Calculated properties

When orthorhombic Sr-Pd-Ga compound SrPd2Ga4 (#62) is calculated with DFT-r2SCAN, the product of resistivity and electron mean free path along the least favourable axis is 32.0 ×10⁻¹⁶ Ω m². We ran r2SCAN+U on trigonal CoAlOsO6 (cobalt aluminum osmium oxide) (#163) and found that its Co local moment is 2.62 μB and its Os local moment is -0.51 μB. We ran r2SCAN shifted to the HSE06 gap on monoclinic RhF3 (rhodium fluoride) (#15) and found that its refractive index n_b at 589 nm is 2.20, its index of refraction at 589 nm for light polarized 7° from the c-axis is 2.24 and its refractive index at 589 nm nearly normal to the bc plane is 2.70. We ran DFT-r2SCAN on β-B6O and found that its m*_DOS (electrons) is 0.35 m0, its effective density of states in the conduction band at room temperature is 5.2e+18 cm^-3, its energy separation between the two lowest conduction bands is 1.73 eV, its hole effective mass m_p* is 0.59 m0, its valence-band density-of-states effective mass is 0.97 m0 and its effective density of states in the valence band at room temperature is 2.4e+19 cm^-3.